r2SCAN+rVV10 on rev-vdW-DF2 geometries predicts that an ordered monolayer of the phosphonic acid C12H24F3O3P (R-PO(OH)2 → RPO3H* + H*, R = 12,12,12-trifluorododecyl, H* on a surface anion) on bare GaN(10-10) (3.04 molecules per nm², 1 per cell) (remark: this kind of calculation missed its lab check; such changes were mostly too negative; protons moved, so the layer isn't quite the equation's product) has a work function change upon coating (vacuum level shift, no band bending) of 1.24 eV.
rev-vdW-DF2 gives an ordered monolayer of the carboxylic acid C12H24O3 (R-COOH → RCOO* + ½ H2, R = 11-hydroxyundecyl) on pristine Ag(111) (5.56 molecules/nm², 2 per cell) (remark: this kind of calculation missed its lab check; such changes were mostly too negative) a work function shift relative to the uncoated surface of 0.38 eV.
rev-vdW-DF2 predicts that an ordered monolayer of the thiol C4H10S (R-SH → RS* + ½ H2, R = butyl) on pristine Ti(0001) (3.85 molecules/nm², 2 per cell) (remark: this kind of calculation missed its lab check; r2SCAN+rVV10's magnetism here may be an artefact; such changes were mostly too negative; without spin, though the layer may be magnetic) has a work function shift relative to the uncoated surface of -1.65 eV.
rev-vdW-DF2 predicts that an ordered monolayer of the alcohol C18H38O (R-OH → RO* + H*, R = octadecyl, H* on a surface anion) on unpassivated (010) face of β-Ga2O3 (2.91 molecules/nm², 2 per cell) (remark: this kind of calculation missed its lab check; such changes were mostly too negative) has a work function change upon coating (vacuum level shift, no band bending) of -1.41 eV.
rev-vdW-DF2 gives an ordered monolayer of the thiol C11H22S (R-SH → RS* + H*, R = undec-10-enyl, H* on a surface anion) on bare wurtzite ZnO(10-10) (2.98 molecules/nm², 1 per cell) (remark: this kind of calculation missed its lab check; such changes were mostly too negative) a work function change upon coating (vacuum level shift, no band bending) of -1.04 eV.
optB88-vdW on rev-vdW-DF2 geometries predicts that an ordered monolayer of the sulfonic acid C18H38O3S (R-SO3H → RSO3* + H*, R = octadecyl, H* on a surface anion) on bare tetragonal SrTiO3(001), SrO-ended (2.2 molecules/nm², 2 per cell) (remark: this kind of calculation missed its lab check; such changes were mostly too negative) has a work function change upon coating (vacuum level shift, no band bending) of 1.64 eV.
optB88-vdW on rev-vdW-DF2 geometries gives an ordered monolayer of the sulfonic acid C12H26O3S (R-SO3H → RSO3* + H*, R = dodecyl, H* on a surface anion) on α-Al2O3 (surface orientation (1-102), no adsorbates) (4.11 molecules/nm², 1 per cell) (remark: this kind of calculation missed its lab check; such changes were mostly too negative) a work function change upon coating (vacuum level shift, no band bending) of -1.21 eV.
BEEF-vdW on rev-vdW-DF2 geometries predicts that an ordered monolayer of the phosphonic acid C10H6F17O3P (R-PO(OH)2 → RPO3* + H2, R = 1H,1H,2H,2H-perfluorodecyl) on bare NiAl(110) (2.89 molecules per nm², 1 per cell) (remark: this kind of calculation missed its lab check; such changes were mostly too negative) has a work function shift relative to the uncoated surface of 0.22 eV.
rev-vdW-DF2 gives an ordered monolayer of the amine C8H19N (R-NH2 → RNH2*, R = octyl) on pristine Rh(111) (4.6 molecules/nm², 2 per cell) (remark: this kind of calculation missed its lab check; such changes were mostly too negative) a work function shift relative to the uncoated surface of -3.13 eV.
rev-vdW-DF2 predicts that an ordered monolayer of the thiol C11H24OS (R-SH → RS* + H*, R = 11-hydroxyundecyl, H* on a surface anion) on rutile TiO2, clean (110) surface (3.49 molecules/nm², 2 per cell) (remark: this kind of calculation missed its lab check; sensitive to the slab's thickness; such changes were mostly too negative; protons moved, so the layer isn't quite the equation's product) has a work function change upon coating (vacuum level shift, no band bending) of -1.36 eV.
rev-vdW-DF2 predicts that an ordered monolayer of the alkyne C8H6 (R-C≡CH → RCC* + ½ H2, R = phenyl) on pristine Pt(111) (3.75 molecules/nm², 1 per cell) (remark: this kind of calculation missed its lab check; such changes were mostly too negative) has a work function shift relative to the uncoated surface of -2.43 eV.
r2SCAN+rVV10 on rev-vdW-DF2 geometries predicts that an ordered monolayer of the amine C4H11N (R-NH2 → RNH2*, R = butyl) on rutile GeO2, clean (110) surface (4.2 molecules/nm², 3 per cell) (remark: this kind of calculation missed its lab check; sensitive to the slab's thickness; such changes were mostly too negative; not every molecule is bonded to the surface) has a work function change upon coating (vacuum level shift, no band bending) of -2.95 eV.
optB88-vdW on rev-vdW-DF2 geometries gives an ordered monolayer of the alcohol C8H18O (R-OH → RO* + ½ H2, R = octyl) on pristine Al(111) (3.63 molecules/nm², 1 per cell) (remark: this kind of calculation missed its lab check; such changes were mostly too negative; noisy by about 0.05 eV; a thicker slab binds a little more weakly) a work function shift relative to the uncoated surface of -1.39 eV.
r2SCAN+rVV10 on rev-vdW-DF2 geometries predicts that an ordered monolayer of the thiol C11H22S (R-SH → RS* + ½ H2, R = undec-10-enyl) on bare Ni(111) (3.85 molecules per nm², 1 per cell) (remark: this kind of calculation missed its lab check; such changes were mostly too negative) has a work function shift relative to the uncoated surface of -1.02 eV.
optB88-vdW on rev-vdW-DF2 geometries predicts that an ordered monolayer of the phosphonic acid C8H19O3P (R-PO(OH)2 → RPO3* + H2, R = octyl) on bare Ir(111) (4.49 molecules per nm², 2 per cell) (remark: this kind of calculation missed its lab check; such changes were mostly too negative; noisy by about 0.05 eV) has a work function shift relative to the uncoated surface of -1.77 eV.
optB88-vdW on rev-vdW-DF2 geometries predicts that an ordered monolayer of the carboxylic acid C12H24O3 (R-COOH → RCOO* + ½ H2, R = 11-hydroxyundecyl) on pristine Mo(110) (4.77 molecules/nm², 1 per cell) (remark: this kind of calculation missed its lab check; such changes were mostly too negative; noisy by about 0.05 eV; a carboxylate has bent over, and binds through its carbon too) has a work function shift relative to the uncoated surface of -0.23 eV.
optB88-vdW on rev-vdW-DF2 geometries predicts that an ordered monolayer of the aminosilane C11H19NSi (O-H* + R-SiMe2(NMe2) → O-SiMe2R* + HNMe2, R = benzyl) on 4H-polytype SiC(0001) with every topmost Si atom bearing one OH (2.44 molecules/nm², 1 per cell) (remark: this kind of calculation missed its lab check; on the hexagonally stacked one of this polytype's two terraces; such changes were mostly too negative; the uncoated slab has two close forms, which differ in work function) has a work function change upon coating (vacuum level shift, no band bending) of 0.19 eV.
BEEF-vdW on rev-vdW-DF2 geometries predicts that an ordered monolayer of the phosphonic acid C12H27O3P (R-PO(OH)2 → RPO3H* + H*, R = dodecyl, H* on a surface anion) on pristine MgO(100) (3.79 molecules/nm², 1 per cell) (remark: this kind of calculation missed its lab check; such changes were mostly too negative) has a work function change upon coating (vacuum level shift, no band bending) of 1.08 eV.
optB88-vdW on rev-vdW-DF2 geometries gives an ordered monolayer of the phosphonic acid C12H24F3O3P (R-PO(OH)2 → RPO3H* + ½ H2, R = 12,12,12-trifluorododecyl) on bare TiN(100) (3.74 molecules per nm², 1 per cell) (remark: this kind of calculation missed its lab check; such changes were mostly too negative; noisy by about 0.05 eV) a work function shift relative to the uncoated surface of 1.27 eV.
rev-vdW-DF2 predicts that an ordered monolayer of the thiol C10H5F17S (R-SH → RS* + H*, R = 1H,1H,2H,2H-perfluorodecyl, H* on a surface anion) on bare hexagonal La2O3(0001) (2.99 molecules per nm², 2 per cell) (remark: this kind of calculation missed its lab check; such changes were mostly too negative; includes a rearrangement of the surface) has a work function change upon coating (vacuum level shift, no band bending) of 1.16 eV.
optB88-vdW on rev-vdW-DF2 geometries predicts that an ordered monolayer of the carboxylic acid C9H18O2 (R-COOH → RCOO* + H*, R = octyl, H* on a surface anion) on bare AlN(10-10) (2.59 molecules per nm², 2 per cell) (remark: this kind of calculation missed its lab check; such changes were mostly too negative) has a work function change upon coating (vacuum level shift, no band bending) of -1.50 eV.
rev-vdW-DF2 predicts that an ordered monolayer of the alkyne C20H38 (R-C≡CH → RCC* + ½ H2, R = octadecyl) on pristine Co(0001) (3.81 molecules/nm², 1 per cell) (remark: this kind of calculation missed its lab check; such changes were mostly too negative) has a work function shift relative to the uncoated surface of -1.24 eV.
optB88-vdW on rev-vdW-DF2 geometries predicts that an ordered monolayer of the alkyne C12H5F17 (Si-H* + R-C≡CH → Si-CH=CHR*, R = 1H,1H,2H,2H-perfluorodecyl) on Si(110) with a full monolayer of atomic H in atop positions (2.39 molecules/nm², 1 per cell) (remark: this kind of calculation missed its lab check; such changes were mostly too negative) has a work function change upon coating (vacuum level shift, no band bending) of 0.55 eV.
optB88-vdW on rev-vdW-DF2 geometries gives an ordered monolayer of the aminosilane C10H17NSi (O-H* + R-SiMe2(NMe2) → O-SiMe2R* + HNMe2, R = phenyl) on hydroxylated rutile SnO2(110), with 4.7 terminal OH and 4.7 bridging OH per nm² (2.33 molecules/nm², 1 per cell) (remark: this kind of calculation missed its lab check; sensitive to the slab's thickness; such changes were mostly too negative) a work function change upon coating (vacuum level shift, no band bending) of -0.31 eV.
rev-vdW-DF2 gives an ordered monolayer of the thiol C6H6S (R-SH → RS* + ½ H2, R = phenyl) on unpassivated (001) face of β-Mo2N (3.69 molecules/nm², 2 per cell) (remark: this kind of calculation missed its lab check; r2SCAN+rVV10's magnetism here may be an artefact; such changes were mostly too negative; a ring has leant over, and binds through its carbons) a work function shift relative to the uncoated surface of -0.92 eV.
rev-vdW-DF2 gives an ordered monolayer of the alkene C13H24 (Ge-H* + R-CH=CH2 → Ge-CH2CH2R*, R = undec-10-enyl) on 2×1 reconstruction of Ge(100) with one H at each end of every dimer (3.13 molecules/nm², 1 per cell) (remark: this kind of calculation missed its lab check; such changes were mostly too negative) a work function change upon coating (vacuum level shift, no band bending) of -0.52 eV.
BEEF-vdW on rev-vdW-DF2 geometries predicts that an ordered monolayer of the phosphonic acid C6H6F9O3P (R-PO(OH)2 → RPO3H* + ½ H2, R = 1H,1H,2H,2H-perfluorohexyl) on pristine Au(111) (2.75 molecules/nm², 1 per cell) (remark: this kind of calculation missed its lab check; such changes were mostly too negative; without the herringbone reconstruction) has a work function shift relative to the uncoated surface of 0.95 eV.
rev-vdW-DF2 predicts that an ordered monolayer of the carboxylic acid C9H18O2 (R-COOH → RCOO* + ½ H2, R = octyl) on bare RuAl(110) (5.32 molecules per nm², 2 per cell) (remark: this kind of calculation missed its lab check; r2SCAN+rVV10's magnetism here may be an artefact; such changes were mostly too negative) has a work function shift relative to the uncoated surface of -1.43 eV.
optB88-vdW on rev-vdW-DF2 geometries gives an ordered monolayer of the carboxylic acid C11H5F17O2 (R-COOH → RCOO* + ½ H2, R = 1H,1H,2H,2H-perfluorodecyl) on pristine Pd(111) (3.81 molecules/nm², 1 per cell) (remark: this kind of calculation missed its lab check; r2SCAN+rVV10's magnetism here may be an artefact; such changes were mostly too negative; noisy by about 0.05 eV) a work function shift relative to the uncoated surface of 0.85 eV.
BEEF-vdW on rev-vdW-DF2 geometries gives an ordered monolayer of the carboxylic acid C9H18O2 (R-COOH → RCOO* + H*, R = octyl, H* on a surface anion) on bare monoclinic ZrO2(001) (2.48 molecules per nm², 2 per cell) (remark: this kind of calculation missed its lab check; such changes were mostly too negative; the surface may rebuild to a lower form; includes a rearrangement of the surface) a work function change upon coating (vacuum level shift, no band bending) of -1.35 eV.